{"compound": "bare Ru(0001) versus methylated amorphous SiO2 (a model of SiOCH), with 2.8 Si-CH3 and 1.4 OH per nm²", "system": "initial uptake of bis(ethylcyclopentadienyl)ruthenium after the inhibitor 1,2-ethanedithiol (100 Pa; a full layer wherever it stays), precursor at 10 Pa", "method": "transition-state theory on r²SCAN+rVV10 (no better than guessing on published processes)", "remark": "this method missed its lab check on sticking probabilities; first steps on ideal surfaces, not a film's selectivity; one patch of a glass that a learned potential made; the limits are for a further step that takes 1 s or no time; the slab may have a lower form; this approach missed its lab check on selectivity; uptake on Ru(0001) is rough; uptake on SiOCH may be too high", "lower estimate of log10 of the relative uptake rate, Ru(0001) vs. SiOCH, at T = 150 °C": 10.9, "maximum log10 ratio of uptake rates, Ru(0001) over SiOCH, at 150 °C (upper bound)": 14.8}